Crystal & Space group & Method & Field gradient Vzz (Cu) [×10²¹ V/m²] & Field gradient's asymmetry (Cu) & Quadrupole coupling size (Cu) [MHz] & Highest NQR line (Cu) [MHz] & Field gradient Vzz (S) [×10²¹ V/m²] \\
\hline
cuprous sulfide & Pn$\bar{3}$m, No. 224 & r2SCAN & -10.8 & 0.00 & 57.3 & 28.7 & 0.00 \\